DFT results

At the r²SCAN level, Ti3Ge3Sb2S (P4/nmm) shows a magnetic moment of 0.00 μB/atom.

According to GGA-PBEsol, CaHfLiPd (P4/nmm, no. 129) has a magnetic moment of 0.00 μB/atom.

According to band alignment (HSE06, as a correction to r²SCAN), the (100) surface of CaYAlO4 (I4mm) (against: InP) has a barrier for electrons from InP by HSE06 of 3.64 eV, a barrier for holes from InP by HSE06 of 0.15 eV and a limiting barrier from InP by HSE06 of 0.15 eV.

At the HSE06 level, BiO₂Rb (C2/c, no. 15) shows a calculated least direct gap of 3.05 eV.